We ran r2SCAN on monoclinic CrNb₂Se₄ (C2/m) and found that its interband ε_2 at 0.5 eV is 22, its interband ε_2 at 0.75 eV is 17, its interband ε_2 at 1 eV is 11, its interband ε_2 at 1.25 eV is 12, its interband ε_2 at 1.5 eV is 13 and its interband ε_2 at 2 eV is 12.